Sn3Ge5C2 [Imm2] (+3% biaxial strain in the (001) plane) was studied in DFT-PBE (remark: doubtful: the k-mesh, or the interpolation on it, may be too coarse), where its density of states within about 0.2 eV of the Fermi energy equals 0.204 states/eV per atom.

InLiO [P4/mmm] was studied in DFT-PBEsol, where its density of states within about 0.2 eV of the Fermi energy equals 0.154 states/eV per atom.

La2MnFeO6 [R-3] was studied in DFT-PBEsol (remark: not the ground state), where its density of states within about 0.2 eV of the Fermi energy equals 0.315 states/eV per atom, its degree of spin polarisation around E_F equals -99.86 % and its largest local spin magnetic moment μ_spin equals 3.578 μ_B.

PdNiSi [P-62m] was studied in DFT-PBE, where its density of states within about 0.2 eV of the Fermi energy equals 0.246 states/eV per atom.

MgCu2-type ThRu2 was studied in DFT (LDA), where its density of states within about 0.2 eV of the Fermi energy equals 1.182 states/eV per atom.

Cu4SeTe3 [P4mm] was studied in LDA (VWN), where its density of states within about 0.2 eV of the Fermi energy equals 0.548 states/eV per atom.

Within LDA (VWN), Sc2Pd2Pb [P4/mbm] is found to have a density of states within about 0.2 eV of the Fermi energy of 0.577 states/eV per atom.

Measurements on PtFe (CuAuI type, P4/mmm) find an ordered moment of 2.8 μB (for Fe, 300 K, atomically ordered). Within DFT-PBEsol, PtFe [Pm-3m] (remark: not the ground state) is found to have a density of states within about 0.2 eV of the Fermi energy of 1.402 states/eV per atom, a mean carrier speed at the Fermi energy of 3.165 10⁵ m/s, a degree of spin polarisation around E_F of -80.99 % and a largest local spin magnetic moment μ_spin of 2.941 μ_B.